Calculations on PrCu2Si2 (No. 139) with r²SCAN yield a principal component of the electric field gradient at the copper site of -1.46 ×10²¹ V/m², a copper electric field gradient (EFG) asymmetry parameter of 0.00, a modulus of the copper nuclear quadrupole coupling e²Qq/h of 7.75 MHz, a highest-frequency Cu NQR line of 3.87 MHz, a principal component of the electric field gradient at the silicon site of 1.75 ×10²¹ V/m² and a silicon electric field gradient (EFG) asymmetry parameter of 0.00.
With r2SCAN+rVV10, we obtain for CH3I (Pnma) a principal component of the electric field gradient at the carbon site of 4.01 ×10²¹ V/m², a carbon electric field gradient (EFG) asymmetry parameter of 0.00, a principal component of the electric field gradient at the iodine site of 103 ×10²¹ V/m², an iodine electric field gradient (EFG) asymmetry parameter of 0.04, a modulus of the iodine nuclear quadrupole coupling e²Qq/h of 1721 MHz and a highest-frequency I NQR line of 516 MHz.
With r2SCAN+rVV10, we obtain for SrAg2SnSe2S2 (C2) a principal component of the electric field gradient at the strontium site of -1.75 ×10²¹ V/m², a strontium electric field gradient (EFG) asymmetry parameter of 0.43, a modulus of the strontium nuclear quadrupole coupling e²Qq/h of 12.9 MHz, a highest-frequency Sr NQR line of 2.12 MHz, a principal component of the electric field gradient at the tin site of -1.86 ×10²¹ V/m² and a tin electric field gradient (EFG) asymmetry parameter of 0.18.
Calculations on Ca2Zn5Ge3 (P-4m2) with r²SCAN yield a principal component of the electric field gradient at the calcium site of 0.97 ×10²¹ V/m², a calcium electric field gradient (EFG) asymmetry parameter of 0.05, a modulus of the calcium nuclear quadrupole coupling e²Qq/h of 0.956 MHz and a highest-frequency Ca NQR line of 0.205 MHz.